Crystal	Space group	System	Functional	Remark	Result
TaMo5Pt10	Immm	-	hybrid DFT (HSE06)	-	volume 15.2 Å³ per atom
NbNi4 (001) surface	Imma	18.3 Å thin film	DFT (LDA)	doubtful: it includes the strain energy of another functional's geometry	surface energy 2.72 J/m²
HfTaV2S8	P2/m	2D sheet, 1 layer thick	HLE17	-	density of states within about 0.2 eV of the Fermi level 0.338 states/eV per atom; spin polarisation near the Fermi level 93.38 %; largest spin moment on one atom 1.776 μB
AuBiO2	C2/m	neutral Bi vacancy (V_Bi), pure-element reservoirs, 32-atom supercell	hybrid DFT (HSE06)	doubtful: it includes the strain energy of another functional's geometry	formation energy 4.80 eV
YLuN2	P-3m1	-	DFT (PBEsol)	-	bulk modulus 177 GPa
manganese aluminum (101) surface	I4_1/amd	9.9 Å thin film	AM05	-	work function 3.49 eV
Y2Pt2Pd4B	I4/mmm	-	r2SCAN+SOC	-	density of states within about 0.4 eV of the Fermi level 0.338 states/eV per atom
NbW2Mo4	I4mm	(100) surface, 6.3 Å film	DFT (PBEsol)	doubtful: the cells may differ in a second way, such as a distortion that only some of them made, so their differences needn't come from the stated change	density of states within about 0.2 eV of the Fermi level 1.051 states/eV per atom